First-principles data

- W(110) with a (2×1) overlayer of 0.5 ML O in threefold hollow sites, reaction C3H9Si* → CH3* + C2H6Si* at a full inhibitor layer of (dimethylamino)trimethylsilane (bound by SiMe3(NMe2) → SiC3H9* + C2H6N*; 1.2 per nm²), 1.70 nm² of surface per supercell: RPBE//r2SCAN+rVV10 (remark: r2SCAN+rVV10 missed its lab check on layers' densities and losses; the products may lie far above their lowest places) energy change of reaction, with the products still adsorbed 0.92 eV
- bare (110) face of molybdenum, reaction MoO2Cl2 → MoO2Cl* + Cl* at a full inhibitor layer of 1,3-diisopropylimidazol-2-ylidene (bound by IiPr → C9H15N2* + ½ H2; 2.0 per nm²), less one molecule per cell,, 1.54 nm² of surface per supercell: optB88-vdW//r2SCAN+rVV10 (remark: not checked against measurements) energy of the adsorbed products relative to the separated reactants -4.88 eV
- amorphous SiO$_2$ with 4.1 OH/nm², reaction O-H* + Ru(EtCp)2 → O-Ru(EtCp)* + EtCpH (Ru(EtCp)2 = bis(ethylcyclopentadienyl)ruthenium) at a full inhibitor layer of octylphosphonic acid (bound by OctPO3H2 + OH* → PC8H18O3* + H2O; 4.1 per nm²), less one molecule per cell,, 1.45 nm² of surface per supercell: rev-vdW-DF2//r2SCAN+rVV10 (remark: not checked against measurements; one patch of a glass that a learned potential made; the reference layer relaxed to a lower form; the slab has a lower form) energy of the adsorbed products relative to the separated reactants 1.66 eV
- bare (0001) face of ruthenium, reaction CCTBA → C12H9Co2O6* + H* (by C-H scission; CCTBA = dicobalt hexacarbonyl tert-butylacetylene) at a full inhibitor layer of (dimethylamino)trimethylsilane (bound by SiMe3(NMe2) → SiC5H14N* + ½ H2; 1.9 per nm²), less one molecule per cell,, 1.57 nm² of surface per supercell: optB88-vdW//r2SCAN+rVV10 (remark: not checked against measurements) energy of the adsorbed products relative to the separated reactants -6.69 eV
- amorphous HfO2 with 6.7 OH per nm², reaction O-H* + HfCpCl3 → O-Hf(C5H5)Cl2* + HCl (HfCpCl3 = trichloro(cyclopentadienyl)hafnium) at a full inhibitor layer of butanethiol (bound by BuSH + OH* → C4H9S* + H2O; 3.3 per nm²), 1.19 nm² cell: r2SCAN+rVV10 (remark: not checked against measurements; one patch of a glass that a learned potential made) net reaction energy with reactants and products at infinite separation -0.32 eV
- bare TiN(100) surface, reaction [C6H5S]* + MoCl5 → Cl* + [C6H5S]MoCl4* at a full inhibitor layer of benzenethiol (bound by PhSH → C6H5S* + ½ H2; 2.8 per nm²), 1.78 nm² of surface per supercell: rev-vdW-DF2//r2SCAN+rVV10 (remark: not checked against measurements) net reaction energy with reactants and products at infinite separation 0.20 eV
- Si(110), with one H on each top Si atom, reaction Si3H8 → SiH2(SiH3)* + SiH3* (opening one of the surface's Si-Si bonds), 1.25 nm² cell: rev-vdW-DF2//r2SCAN+rVV10 (remark: not checked against measurements) reaction energy with the products still adsorbed and the surface annealed, referenced to the separated reactants 0.69 eV